{"formula": "hexagonal YSH", "sg": "P-6m2", "case": "+0.8% biaxial strain parallel to (11-20)", "xc": "DFT (r2SCAN)", "atomic volume [Å³/atom]": 15.4}
{"formula": "orthorhombic LaAl₃ (lanthanum trialuminide)", "sg": "Pmmn", "xc": "HSE12s", "atomic volume [Å³/atom]": 22.1}
{"formula": "ZrRhAs", "sg": "F-43m", "xc": "DFT-PBEsol", "atomic volume [Å³/atom]": 18.3}
{"formula": "cubic MgPtTe", "sg": "F-43m", "xc": "DFT (r2SCAN)", "atomic volume [Å³/atom]": 21.4}
{"formula": "tetragonal FeGe₂ (iron digermanide)", "sg": "I4/mcm", "case": "[001] axis strained uniaxially by -0.8%", "xc": "DFT (LDA)", "atomic volume [Å³/atom]": 13.4}
{"formula": "orthorhombic Co₆Zn₃SnPb₂", "sg": "Immm", "xc": "DFT (r2SCAN)", "atomic volume [Å³/atom]": 13.8}
{"formula": "orthorhombic YAlB", "sg": "Cmcm", "xc": "hybrid DFT (HSE06)", "atomic volume [Å³/atom]": 17.5}
{"formula": "tetragonal Sn₃Si₇", "sg": "I-4m2", "case": "[110] axis strained uniaxially by -3%", "xc": "hybrid DFT (HSE06)", "atomic volume [Å³/atom]": 23.7}